DFT results

## gas-phase dissociative electron attachment e⁻ + Zn(SiMe3) → Zn + SiMe3⁻
CCSD(T)//ωB97X-D3(BJ) results
remark: not checked against measurements
minimum energy thermochemically required for the reaction at 0 K: -0.28 eV

## *MoO2(NH3)Cl2 → *MoO2Cl2 + *NH3 on β-Mo2N(001) (Mo/N-terminated)
harmonic transition-state theory on rev-vdW-DF2 results
remark: this method missed its lab check on barriers
base-10 logarithm of the forward reaction rate constant in s⁻¹ at 200 °C: 4.7
base-10 logarithm of the forward reaction rate constant in s⁻¹ at 300 °C: 6.3
base-10 logarithm of the forward reaction rate constant in s⁻¹ at 400 °C: 7.5

## Rh2Si(1 0 2) (Pnma, orthorhombic), outer planes as cut: Si/Si/Si/Rh at depths of 0.0/0.1/0.2/0.4 Å, axes: 5.5 × 3.9 × 7.4 Å
r²SCAN+rVV10//rev-vdW-DF2 results
remark: not checked against measurements
electron work function: 4.8 eV

## the reaction CH3CHCH2* → CH2CHCH2* + H* on Cu(111)
r²SCAN+rVV10//rev-vdW-DF2 results
remark: the same calculation in rev-vdW-DF2 missed its lab check
activation energy (E_a) relative to the adsorbed reactant state: 0.93 eV
E_a,app (from the gas-phase reactant): 0.26 eV

## the reaction Al(iPr-amd)(CH3)* → Al(iPr-amd)* + CH3* on Al/Co-terminated CoAl(110), iPr-amd: N,N'-diisopropylacetamidinate
RPBE//rev-vdW-DF2 results
remark: no saddle, as the path falls straight to the products; the top lies below the separated reactants or products
proposed-path barrier height above the adsorbed initial state: -0.12 eV

## β-Si3N4 (P63/m), B on Si's site next to P on Si's site, charge +1, spin 1/2, about C1 symmetry, nucleus: Si with 4 N at 1.72 to 1.82 Å, 1.82 Å from the atom with the most spin
DD-PBE0 on HSE06 geometries results
remark: the isotropic part lacks core polarization
isotropic ²⁹Si hyperfine parameter A_iso: 26.7 MHz
anisotropic part b of the silicon-29 hyperfine interaction (where A∥ = a + 2b): 0.29 MHz

## B6O (R-3m, rhombohedral)
RPBE//rev-vdW-DF2 results
remark: not checked against measurements
formation energy per atom (from α-boron and O₂ gas): -0.7 eV atom⁻¹

## the reaction 7 AlH3(N(CH3)3)(g) + TiCl4(g) → Al3Ti(s) + 4 AlH2Cl(g) + 7 N(CH3)3(g) + 13/2 H2(g)
rev-vdW-DF2 results
remark: this method missed its lab check, putting depositions too far uphill
electronic energy change of the reaction, ΔE: 2.60 eV
ΔG_rxn (200 °C, each gas at 1 bar): -3.93 eV
ΔG_rxn (300 °C, each gas at 1 bar): -5.16 eV
ΔG_rxn (400 °C, each gas at 1 bar): -6.40 eV